Computed values

r²SCAN+rVV10 run on Cd2SeTe (R3m), +1% biaxial strain in the (0001) plane finished: wavenumber of the lowest-lying optical phonon at the Brillouin zone centre (negative if imaginary) = 29.15 1/cm
DFT-LDA run on Ge3Si3N8 (Pm), +1.5% biaxial strain in the (001) plane, other dimensions held finished: hole conductivity effective mass (directional harmonic mean) = 1.114 m_e
r2SCAN meta-GGA run on monoclinic disilver carbonate, -1.6% strain applied along the [010] axis finished: maximum first-shell bond length around oxygen = 1.302 Å, average Poisson strain = 0.623 %
SCAN run on ruthenium diboride (RuB2) (Pmmn), uniaxial strain ∥ [001]: +2%, transverse dimensions constant finished: mean density of states in a window of roughly ±0.2 eV centred on EF = 0.200 states/eV per atom
r²SCAN+rVV10 run on CrTi2CN2 (P-3m1) finished: mean density of states in a window of roughly ±0.2 eV centred on EF = 0.253 states/eV per atom, degree of spin polarisation around EF = -12.10 %, maximum local spin moment = 2.606 Bohr magnetons
DFT (PBE) run on Al3GaP2As2 (Pm) finished: unit-cell edge length a = 5.609 Å, b = 3.975 Å, lattice parameter c = 7.955 Å, ρ_calc = 3.393 g/cc, nearest-neighbor distance averaged over all atoms = 2.405 Å, interaxial angle β in the conventional cell = 90.03 degrees
DFT (PBEsol) run on Cd2SSe (P3m1), +1% strain applied along the [11-20] axis finished: mean atomic volume = 26.3 Å3/atom
DFT (PBEsol) run on stannite copper cadmium germanium selenide (I-42m), -1.2% biaxial strain parallel to (001) finished: mean atomic volume = 22.5 Å3/atom
DFT (PBEsol) run on Ga (Cmce), -4.5% biaxial strain in the (001) plane finished: wavenumber of the lowest-lying optical phonon at the Brillouin zone centre (negative if imaginary) = 78.08 1/cm
DFT-LDA run on Hf2PbBaO6 (P4/mmm), -1% biaxial strain parallel to (001) (remark: doubtful) finished: hole conductivity effective mass (directional harmonic mean) = 1.485 m_e
non-SCC DFTB (tight binding) run on beta-quartz silicon(IV) oxide finished: ΔE relative to C2/c = 0.12 meV/atom
HSEsol run on Bi2LuAlO6 (P4/mmm) finished: theoretical Eg = 0.47 eV
DFT-LDA run on CuNi2Co (P4mm), -3% biaxial strain parallel to (001) finished: mean density of states in a window of roughly ±0.2 eV centred on EF = 1.170 states/eV per atom, average band velocity magnitude at EF = 2.508 10⁵ m/s, degree of spin polarisation around EF = -57.41 %, maximum local spin moment = 1.629 Bohr magnetons
CHGNet 0.3.0 (machine-learned potential) run on CSi2 (C2/m), -2.4% biaxial strain parallel to (100) finished: mean atomic volume = 12.9 Å3/atom
B3LYP run on SnSiC2 (P6_3mc), -0.5% strain applied along the [0001] axis (remark: doubtful: it includes the strain energy of another functional's geometry) finished: strain energy per atom = 0.546 meV/atom
DFT (PBEsol) run on Co3Fe (P4/mmm), +2% biaxial strain parallel to (001) finished: theoretical Eg = 0.00 eV